First-principles data

crystal  case  theory  remark  result
amorphous phase of In-Ga-Zn-O with 1:1:4 cation stoichiometry  Zn atom (bonded to 5 O; to 4 O without the defect; 3.02 Å from the defect) at an O vacancy (charge 0; the missing O was bonded to 4 Zn; nearest metals Zn at 1.7 Å, Zn at 1.9 Å, Zn at 1.9 Å, Zn at 3.0 Å and In at 3.4 Å)  HSE06 on r²SCAN geometries  such values missed their lab check; a learned potential made the glass  zinc-67 quadrupolar coupling C_Q 38.9 MHz
InGaZnO4 in the amorphous state  Zn atom (neighbours O at 1.94, 1.95, 1.95 and 2.26 Å; nearest metal Zn at 3.15 Å; 2.22 Å from the defect) at an O vacancy (charge +2; the missing O was bonded to 2 Ga and 1 Zn; nearest metals Ga at 2.1 Å, Zn at 2.2 Å, Ga at 2.6 Å, Zn at 3.0 Å and In at 3.2 Å)  DFT-r2SCAN  such values missed their lab check; a learned potential made the glass  zinc-67 quadrupolar coupling C_Q 27.6 MHz; quadrupole asymmetry parameter η 0.06
amorphous phase of In-Ga-Zn-O with 3:1:1 cation stoichiometry  Zn atom (bonded to 4 O at 1.91 to 2.11 Å), undefected host, quenched structure no. 4  LAK on r²SCAN geometries  such values missed their lab check; a learned potential made the glass; the sign means little, as η is near 1  zinc-67 quadrupolar coupling C_Q 17.7 MHz
amorphous ternary oxide containing gallium and zinc in a mole ratio of 1 to 2  Zn atom (bonded to 4 O at 1.94 to 2.47 Å), undefected host, quenched structure no. 2  r²SCAN with semicore states  such values missed their lab check; a learned potential made the glass  zinc-67 quadrupolar coupling C_Q 41.4 MHz
amorphous ternary oxide containing indium and zinc in a mole ratio of 1 to 1  Zn atom (bonded to 5 O; 3.56 Å from the defect) at an O vacancy holding one H (charge +1; as H on metal; the missing O was bonded to 3 In and 1 Zn; nearest metals In at 2.0 Å, In at 2.3 Å, In at 2.5 Å, Zn at 2.6 Å and Zn at 2.6 Å)  LAK on r²SCAN geometries  such values missed their lab check; a learned potential made the glass; the sign means little, as η is near 1  zinc-67 quadrupolar coupling C_Q -11.0 MHz
amorphous ternary oxide containing indium and zinc in a mole ratio of 1 to 3  Zn atom (bonded to 4 O; 2.62 Å from the defect) at interstitial H (charge +1; as a hydroxyl; nearest metals Zn at 2.3 Å, Zn at 2.4 Å, Zn at 2.5 Å, Zn at 2.6 Å and Zn at 2.7 Å)  LAK on r²SCAN geometries  such values missed their lab check; a learned potential made the glass  zinc-67 quadrupolar coupling C_Q 17.6 MHz
amorphous ternary oxide containing gallium and zinc in a mole ratio of 2 to 1  Zn atom (bonded to 4 O at 1.91 to 2.04 Å), undefected host, quenched structure no. 2  LAK on r²SCAN geometries  such values missed their lab check; a learned potential made the glass  zinc-67 quadrupolar coupling C_Q 25.1 MHz
amorphous Ga-Zn oxide (Ga:Zn = 1:5)  Zn atom (bonded to 4 O; 3.93 Å from the defect) at an O vacancy holding one H (charge +1; as H on metal; the missing O was bonded to 1 Ga and 2 Zn; nearest metals Ga at 1.9 Å, Zn at 2.0 Å, Zn at 2.6 Å, Zn at 2.8 Å and Zn at 2.9 Å)  DFT-r2SCAN  such values missed their lab check; a learned potential made the glass; includes a lasting rearrangement of the glass  zinc-67 quadrupolar coupling C_Q 27.5 MHz; quadrupole asymmetry parameter η 0.62
amorphous phase of In-Ga-Zn-O with 1:3:6 cation stoichiometry  Zn atom (bonded to 4 O at 1.92 to 2.17 Å), undefected host, quenched structure no. 3  LAK on r²SCAN geometries  such values missed their lab check; a learned potential made the glass  zinc-67 quadrupolar coupling C_Q 30.4 MHz
amorphous ternary oxide containing indium and zinc in a mole ratio of 1 to 2  Zn atom (bonded to 3 O at 1.94 to 1.95 Å), undefected host, quenched structure no. 2  DFT-r2SCAN  such values missed their lab check; a learned potential made the glass  zinc-67 quadrupolar coupling C_Q 48.0 MHz; quadrupole asymmetry parameter η 0.23
amorphous phase of In-Ga-Zn-O with 2:1:1 cation stoichiometry  Zn atom (bonded to 3 O; 3.19 Å from the defect) at interstitial H (charge +1; as a hydroxyl; nearest metals In at 2.5 Å, Ga at 2.7 Å, In at 2.7 Å, In at 2.8 Å and In at 3.1 Å)  HSE06 on r²SCAN geometries  such values missed their lab check; a learned potential made the glass  zinc-67 quadrupolar coupling C_Q 57.1 MHz
amorphous phase of In-Ga-Zn-O with 5:1:6 cation stoichiometry  Zn atom (bonded to 5 O; to 4 O without the defect; 2.38 Å from the defect) at interstitial H (charge -1; as a hydroxyl; nearest metals In at 2.2 Å, Zn at 2.4 Å, Zn at 2.5 Å, In at 2.5 Å and In at 2.9 Å)  LAK on r²SCAN geometries  such values missed their lab check; a learned potential made the glass; metals trap two of the electrons, and in HSE06 such forms are almost never as stable as charge +1; includes a lasting rearrangement of the glass  zinc-67 quadrupolar coupling C_Q 15.7 MHz
amorphous phase of In-Ga-Zn-O with 2:1:3 cation stoichiometry  Zn atom (bonded to 4 O at 1.91 to 2.00 Å), undefected host, quenched structure no. 1  HSE06 on r²SCAN geometries  such values missed their lab check; a learned potential made the glass  zinc-67 quadrupolar coupling C_Q -10.5 MHz